Simulation summary

r²SCAN run on Al (Fm-3m), in tension along [211], other stresses relaxed (remark: past the first instability in r2SCAN) finished: spacing of the Al-Al neighbours stretched most by the load at 15% strain in tension = 3.129 angstrom, spacing of the Al-Al neighbours stretched most by the load at 17.5% strain in tension = 3.183 angstrom, spacing of the Al-Al neighbours stretched most by the load at 20% strain in tension = 3.238 angstrom, spacing of the Al-Al neighbours stretched most by the load at 22.5% strain in tension = 3.293 angstrom